At the r2SCAN+D3(BJ)-ATM level, Ga substituting for Cd in KNaCdSnS4 (I-4) (1 in 4) shows a substitution energy of 1.32 eV.
According to hybrid DFT (HSE06), gold at the silver position (Au_Ag) (5-fold site) in La₂Ag₃InAl₄ (P4̄m2) (1 of 12 replaced) has a substitution energy of -1.22 eV.